ZrTa2Ti3Sn3 (Amm2) was studied in PBEsol, where its average volume per atom equals 19.0 Å^3/atom.
C6H16Al2Cl4N2 (P-1) (pressurized to 1 GPa) was studied in HSE06+D3(BJ), where its computed Eg^dir equals 7.290 eV and its hole effective mass (harmonic mean over directions) equals 2.489 m₀.